Calculations on KInTe2 (space group I4/mcm) with HSE06 yield a calculated E_g (direct) of 2.01 eV and a calculated band gap including spin-orbit coupling of 1.60 eV.

Calculations on Tl2MnCl4 (space group P21/m) with HSE06 yield a calculated E_g (direct) of 4.43 eV.

Calculations on Cs2U3O8(TeO3)2 (space group P-1) with HSE06 yield a calculated E_g (direct) of 4.05 eV.

With r2SCANh, we obtain for orthorhombic rubidium tungstate (space group #62) a calculated E_g (direct) of 6.07 eV, a calculated band gap including spin-orbit coupling of 6.07 eV, a ρ of 4.80 g cm⁻³ and an E_compound − E_competing phases of 10 meV atom⁻¹.

Calculations on HfSeS (space group P3m1) with HSE06 yield a calculated E_g (direct) of 2.46 eV.

Calculations on rhombohedral CuGePS (space group #160) with HSE06+D3 yield a calculated E_g (direct) of 0.90 eV, a calculated band gap including spin-orbit coupling of 0.66 eV, a ρ of 4.55 g cm⁻³ and an E_compound − E_competing phases of -14 meV atom⁻¹.

Calculations on monoclinic Er5Cs3P6S24 (space group #9) with HSEsol (remark: 4f levels left out) yield a calculated E_g (direct) of 3.30 eV and a calculated band gap including spin-orbit coupling of 3.26 eV.

With HSE06, we obtain for AgMg2InTe4 (space group I-42m) a calculated E_g (direct) of 2.03 eV, a calculated band gap including spin-orbit coupling of 1.77 eV, a ρ of 4.77 g cm⁻³ and an E_compound − E_competing phases of 5 meV atom⁻¹.